DFT results

L12 FePt3 (Pm-3m), +1.6% biaxial strain in the (001) plane | PET-OMat-S (machine-learned potential) (remark: not the ground state) | energy relative to the unstrained cell: 5.276 meV/atom | mean in-plane stress, positive in tension: 3.457 GPa
PbSbO2I (Cmcm) | DFT (r2SCAN) | formation energy: -1.27 eV per atom
BeAg2IBr3 (Cm) | DFT-PBEsol | electron effective mass: 0.27 electron masses
V-Mo compound V3Mo5 (P4/mmm), P = 16 GPa | DFT (r2SCAN) | lattice constant a: 3.024 Å | lattice constant c: 12.09 Å | density: 9.503 g/cm³ | mean distance to the nearest neighbour: 2.611 Å | shortest distance from Mo to its first shell of neighbours: 2.604 Å | longest distance from Mo to its first shell of neighbours: 2.639 Å
W-Ta-Mo compound W2TaMo3 (Cmm2), same cell size and shape as Ti2TaMo3 | DFT (r2SCAN) | phonon-limited resistivity at 300 K: 6.4 μΩ cm
Au-Cu-Zn compound AuCu2Zn (P4/mmm) | DFT-PBEsol | density of states within about 0.2 eV of the Fermi level: 0.307 states/eV per atom | mean Fermi velocity: 9.691 10⁵ m/s | shear modulus (Hill average): 45.32 GPa | Young's modulus (Hill average): 124.0 GPa | elastic constant C11: 191.9 GPa | elastic constant C12: 135.7 GPa
Zr2Cu3Ga (R-3m) | DFT-PBEsol | magnetic moment: 0.26 μB per atom
silver copper germanide (AgCu6Ge) (P-6m2) | r²SCAN-L | calculated band gap: 0.00 eV
magnesium hexafluorostannate (R-3) | r²SCAN+SOC | calculated band gap: 4.76 eV
lanthanum scandium copper oxide (LaScCu2O4) (P-3m1) | GW (G₀W₀@r²SCAN) | calculated band gap: 3.51 eV
strontium gold arsenide (Sr2AuAs) (R3m) | evGW0@r²SCAN | calculated band gap: 0.81 eV
Ca2LiPSe (P4/mmm), (001)-plane biaxial strain: -1.5% | LAK | volume: 25.8 Å³ per atom
ordered Zn0.5Hg0.5Se (Cmmm) | DFT (LDA) | formation energy: -0.37 eV per atom
V3Ag (Cmmm) | DFT-PBEsol | density of states within about 0.2 eV of the Fermi level: 1.097 states/eV per atom | mean Fermi velocity: 2.760 10⁵ m/s | shear modulus (Hill average): 49.79 GPa | Young's modulus (Hill average): 136.4 GPa | Poisson's ratio (Hill average): 0.370 | longitudinal speed of sound in a polycrystal: 5.569 km/s
ordered Ga0.5Al0.5BAs2 (Amm2) | HSEsol | calculated smallest direct gap: 1.340 eV
Nb4CN3 (Pmm2) | LAK | volume: 11.6 Å³ per atom
CaLi2GeSe2S2 (Fmm2) | DSH | calculated smallest direct gap: 3.434 eV
strontium iridium platinum nitride (Sr2IrPtN2) (Pmmm) | SCAN+rVV10 | formation energy: -0.80 eV per atom
Hf-Pd-Zn compound HfPd5Zn (P4/mmm) | hybrid DFT (HSE06) | calculated band gap: 0.00 eV
BC8 silicon, -1.2% uniaxial deformation along [111] | GFN1-xTB (tight binding) | energy relative to the unstrained cell: 0.913 meV/atom | uniaxial stress, positive in tension: -1.155 GPa
Sn2Si2CGe3 (Amm2), P = 2 GPa | hybrid DFT (HSE06) (remark: without LO-TO splitting) | highest zone-center phonon: 555 cm⁻¹
Hg3SbAs2P3 (Cm) | HSE06+D3(BJ) | calculated band gap: 0.50 eV
ordered Sn0.5Ge2.5N4 (F-43m) | PET-MAD-S 1.6 (machine-learned potential) | volume: 10.4 Å³ per atom
ordered Mg0.5Zn0.5Se (Pna21) | DFT (r2SCAN) | formation energy: -1.15 eV per atom